{"formula": "InGaZnO4 in the amorphous phase", "case": "Ga atom (bonded to 5 O; 2.88 Å from the defect) at interstitial H (charge -1; as H on metal; nearest metals Ga at 1.8 Å, In at 2.0 Å, Ga at 2.9 Å, In at 2.9 Å and In at 3.0 Å)", "xc": "LAK on r2SCAN geometries", "remark": "such values missed their lab check; a learned potential made the glass; usually not the lowest form at this charge; the sign means little, as η is near 1", "quadrupole coupling C_Q of ⁷¹Ga [MHz]": 17.9}
{"formula": "Al-doped, O-deficient Pca2_1 ZrO2 with Al on 6.25% of cation sites and O vacancies on 1.56% (charge-compensating) plus 1.56% (uncompensated) of the O sites", "case": "fully relaxed Zr30Al2O62 supercell, one special quasi-random structure", "xc": "DFT (LDA)", "remark": "not checked against measurements", "lattice constant a [Å]": 5.182, "lattice constant b [Å]": 4.993, "lattice constant c [Å]": 5.006}
{"formula": "clean TiN(100) slab", "case": "Ti atom (bonded to 4 Cl, and to N of the surface) of intact adsorbed TiCl4, 0.86 nm⁻² coverage", "xc": "RPBE ΔSCF on r2SCAN+rVV10 geometries", "remark": "not checked against measurements; less sure for a transition metal in a compound", "core-level Ti 2p3/2 binding-energy shift (relative to Ti bonded to 4 Cl in gaseous TiCl4, after adding the adsorbate-free surface's work function) [eV]": -7.14}
{"formula": "ZrP2", "sg": "Pnma, orthorhombic", "case": "relaxed using the r2SCAN functional, b the shortest axis and c the longest", "xc": "r2SCAN + Boltzmann transport with a constant mean free path", "remark": "this method missed its lab check; the mean Hall coefficient's sign depends on the scattering that is assumed; the bands' parts of the mean Hall coefficient nearly cancel, so unequal scattering could change even its sign; so anisotropic that a polycrystal's value can lie far from the mean", "ordinary weak-field Hall coefficient at 295 K (negative if electron-like) (field along a) [×10⁻¹⁰ m³/C]": 22.1, "ordinary weak-field Hall coefficient at 295 K (negative if electron-like) (field along b) [×10⁻¹⁰ m³/C]": -42.4, "ordinary weak-field Hall coefficient at 295 K (negative if electron-like) (field along c) [×10⁻¹⁰ m³/C]": -1.29, "ordinary weak-field Hall coefficient at 295 K (negative if electron-like) (averaged over directions) [×10⁻¹⁰ m³/C]": -7.21}